SCAN+rVV10 gives CoIr$_{3}$ in Pm$\bar{3}$m (-2.4% biaxial strain in the (001) plane) a near-Fermi-level density of states (DOS, window half-width ≈ 0.2 eV) of 1.185 states/eV per atom, a ⟨v$_{F}$⟩ of 4.520 10⁵ m/s, a strain energy of 35.03 meV per atom and a mean in-plane normal stress in the tension-positive convention of -19.08 GPa.

LAK gives Ce$_{2}$GaAl$_{4}$Si in Amm2 a near-Fermi-level density of states (DOS, window half-width ≈ 0.2 eV) of 1.141 states/eV per atom.

optB88-vdW gives manganese(II) hexafluorotitanate in Fm$\bar{3}$m (-1.5% biaxial strain in the (111) plane) a net magnetization of 0.62 μ_B/atom.

evGW0@r²SCAN gives ordered Si$_{0.5}$Ge$_{2.5}$N$_{4}$ in Pm (+5.4% shear strain between [001] and [010]) a calculated lowest direct band-gap energy E$_{dir}$ of 4.793 eV.

PBEsol predicts that PbO2 in I41/amd (+3% biaxial strain in the (100) plane, other dimensions held) has a near-Fermi-level density of states (DOS, window half-width ≈ 0.2 eV) of 0.731 states/eV per atom, a strain energy of 20.39 meV per atom and a mean in-plane normal stress in the tension-positive convention of 6.159 GPa.

TASK predicts that B$_{6}$NP$_{5}$ in Pmm2 (-3% biaxial strain in the (001) plane) has a calculated bandgap of 0.91 eV.

PBEsol predicts that Co$_{2}$Ag$_{2}$Cu$_{3}$ in Cm has a net magnetization of 0.45 μ_B/atom.

PBEsol predicts that SrB$_{2}$S$_{4}$ in I4/m has a bulk modulus B$_{0}$ of 33 GPa.